Simulation summary

AsSbSc2Ti2 (space group I4mm, tetragonal)
functional: r²SCAN
resistivity times mean free path along worst axis: 44.9 ×10⁻¹⁶ Ω m²

BiSeY3 (space group Pnma, orthorhombic)
functional: r2SCAN+rVV10
resistivity times mean free path along worst axis: 106 ×10⁻¹⁶ Ω m²

AuCu2Se4Sn (space group I-42m, tetragonal)
functional: r²SCAN
resistivity times mean free path along worst axis: 25.0 ×10⁻¹⁶ Ω m²

Cr2Na3PaTe6 (space group C2/m, monoclinic)
functional: r2SCAN+rVV10
resistivity times mean free path along worst axis: 651 ×10⁻¹⁶ Ω m²
spin polarisation of current: 100 %

Co2CuHf2 (space group Immm, orthorhombic)
functional: r²SCAN
resistivity times mean free path along worst axis: 19.0 ×10⁻¹⁶ Ω m²

Al4CuSc (space group Cmcm, orthorhombic)
functional: r²SCAN
resistivity times mean free path along worst axis: 22.7 ×10⁻¹⁶ Ω m²

In2Pd9Sn (space group P4/mmm, tetragonal)
functional: r²SCAN
resistivity times mean free path along worst axis: 14.4 ×10⁻¹⁶ Ω m²

Pd3Pt3Ti2 (space group P63/mmc, hexagonal)
functional: r²SCAN
resistivity times mean free path along worst axis: 45.0 ×10⁻¹⁶ Ω m²

Pd8Sn2Te (space group I4/mmm)
functional: r²SCAN
resistivity times mean free path along worst axis: 16.4 ×10⁻¹⁶ Ω m²

P4Pd4Y3 (space group Immm, orthorhombic)
functional: r²SCAN
resistivity times mean free path along worst axis: 35.6 ×10⁻¹⁶ Ω m²

Al4BaZn2 (space group Cmmm, orthorhombic)
functional: r²SCAN
resistivity times mean free path along worst axis: 25.1 ×10⁻¹⁶ Ω m²

Ga6Ni5Sc3 (space group Pmmn, orthorhombic)
functional: r²SCAN
resistivity times mean free path along worst axis: 38.3 ×10⁻¹⁶ Ω m²

Ag2P3O9 (space group P63/mcm)
functional: r²SCAN
resistivity times mean free path along worst axis: 200 ×10⁻¹⁶ Ω m²
spin polarisation of current: -100 %

SmTlZn (space group P63/mmc, hexagonal)
functional: r²SCAN
resistivity times mean free path along worst axis: 46.7 ×10⁻¹⁶ Ω m²

Ca2NSr (space group R-3m, rhombohedral)
functional: r2SCAN+rVV10
resistivity times mean free path along worst axis: 109 ×10⁻¹⁶ Ω m²

Sc7Pd2Se2 (space group Imm2)
functional: r²SCAN
resistivity times mean free path along worst axis: 111 ×10⁻¹⁶ Ω m²

Ca2NTl (space group Cmcm, orthorhombic)
functional: r²SCAN
resistivity times mean free path along worst axis: 602 ×10⁻¹⁶ Ω m²

Sc2Cr2Ge2C (space group I4/mmm)
functional: r²SCAN
resistivity times mean free path along worst axis: 37.7 ×10⁻¹⁶ Ω m²

Ga2HfTi (space group P4/mmm, tetragonal)
functional: r²SCAN
resistivity times mean free path along worst axis: 13.6 ×10⁻¹⁶ Ω m²

Ge4MnRh3Y2 (space group P-4m2, tetragonal)
functional: r²SCAN
resistivity times mean free path along worst axis: 66.0 ×10⁻¹⁶ Ω m²

YZr5 (space group Amm2)
functional: r²SCAN
resistivity times mean free path along worst axis: 31.8 ×10⁻¹⁶ Ω m²

Sb3Tm5 (space group Pnma, orthorhombic)
functional: r2SCAN+rVV10
resistivity times mean free path along worst axis: 55.4 ×10⁻¹⁶ Ω m²

IrLa2Ni4Sb3 (space group P-4m2, tetragonal)
functional: r²SCAN
resistivity times mean free path along worst axis: 77.1 ×10⁻¹⁶ Ω m²

Mn2Nb3V (space group P4/mmm, tetragonal)
functional: r²SCAN
resistivity times mean free path along worst axis: 14.2 ×10⁻¹⁶ Ω m²

LaMg4Y5 (space group P4/mmm, tetragonal)
functional: r²SCAN
resistivity times mean free path along worst axis: 28.8 ×10⁻¹⁶ Ω m²
spin polarisation of current: 2 %

Sc2AgGa2 (space group P4/mbm)
functional: r²SCAN
resistivity times mean free path along worst axis: 18.0 ×10⁻¹⁶ Ω m²

CoMo2Rh5 (space group Amm2, orthorhombic)
functional: r²SCAN
resistivity times mean free path along worst axis: 22.0 ×10⁻¹⁶ Ω m²

Hf2Ni4Si4Ti (space group Immm, orthorhombic)
functional: r²SCAN
resistivity times mean free path along worst axis: 80.9 ×10⁻¹⁶ Ω m²

AsCoNi (space group Amm2, orthorhombic)
functional: r²SCAN
resistivity times mean free path along worst axis: 48.6 ×10⁻¹⁶ Ω m²

BSc2SnZr (space group P4/mmm, tetragonal)
functional: r²SCAN
resistivity times mean free path along worst axis: 24.6 ×10⁻¹⁶ Ω m²

BSi6Y10 (space group P-31m, trigonal)
functional: r²SCAN
resistivity times mean free path along worst axis: 74.2 ×10⁻¹⁶ Ω m²
spin polarisation of current: 36 %

Cu4Sb3SnSr2 (space group P-4m2, tetragonal)
functional: r²SCAN
resistivity times mean free path along worst axis: 43.8 ×10⁻¹⁶ Ω m²